r2SCAN run on YMnRh (space group Imma, No. 74) finished: maximum on-site magnetic moment = 3.63 μ_B, μ_0M_s = 0.00 T, absolute spin polarisation at the Fermi level = 0.0 %, E(lowest non-FM order) − E(FM) = -126 meV per magnetic atom
r2SCAN+U run on Cs2NaCrF6 (space group Fm-3m) (remark: the magnetic order is undecided) finished: maximum on-site magnetic moment = 2.43 μ_B, μ_0M_s = 0.21 T, E(lowest non-FM order) − E(FM) = 0.0 meV per magnetic atom
r2SCAN run on UOF2 (space group Cmcm, No. 63) (remark: the magnetic order is undecided) finished: maximum on-site magnetic moment = 1.62 μ_B, μ_0M_s = 0.47 T, E(lowest non-FM order) − E(FM) = 1 meV per magnetic atom
r2SCAN run on CsRhF7 (space group C2/m, No. 12) finished: maximum on-site magnetic moment = 1.05 μ_B, μ_0M_s = 0.22 T, E(lowest non-FM order) − E(FM) = 0.0 meV per magnetic atom
r2SCAN run on SrZnOsO5 (space group C2/c) (remark: the magnetic order is undecided) finished: maximum on-site magnetic moment = 0.85 μ_B, μ_0M_s = 0.22 T, absolute spin polarisation at the Fermi level = 100 %, E(lowest non-FM order) − E(FM) = 3.7 meV per magnetic atom
PBE run on KBa2GdS4 (space group I-42m, No. 121) finished: maximum on-site magnetic moment = 6.91 μ_B, μ_0M_s = 0.35 T, E(lowest non-FM order) − E(FM) = 1 meV per magnetic atom
r2SCAN+U run on Ba3FeO5 (space group Ibam, No. 72) finished: maximum on-site magnetic moment = 3.04 μ_B, μ_0M_s = 0.00 T, E(lowest non-FM order) − E(FM) = -1 meV per magnetic atom
r2SCAN+U run on Mn2TiO5 (space group P-1, No. 2) (remark: the magnetic order is undecided) finished: maximum on-site magnetic moment = 3.33 μ_B, μ_0M_s = 0.00 T, E(lowest non-FM order) − E(FM) = -7.6 meV per magnetic atom
r2SCAN+rVV10 run on U(BH4)4 (space group I422, No. 97) (remark: the magnetic order is undecided) finished: maximum on-site magnetic moment = 1.73 μ_B, μ_0M_s = 0.16 T, absolute spin polarisation at the Fermi level = 100 %
r2SCAN run on GdNb2BeB5 (space group P63/mmc) finished: maximum on-site magnetic moment = 7.00 μ_B, μ_0M_s = 0.87 T, absolute spin polarisation at the Fermi level = 9 %, E(lowest non-FM order) − E(FM) = 0.0 meV per magnetic atom
PBE run on C15 GdIr2 finished: maximum on-site magnetic moment = 6.99 μ_B, μ_0M_s = 1.49 T, absolute spin polarisation at the Fermi level = 10 %, E(lowest non-FM order) − E(FM) = 7 meV per magnetic atom [experiment: saturation moment per atom = 2.3 μB (MgCu2 type, 0 K)]
r2SCAN+U run on NaNi3O4 (space group Immm, No. 71) (remark: the magnetic order is undecided) finished: maximum on-site magnetic moment = 1.67 μ_B, μ_0M_s = 0.16 T, absolute spin polarisation at the Fermi level = 100 %, E(lowest non-FM order) − E(FM) = -66 meV per magnetic atom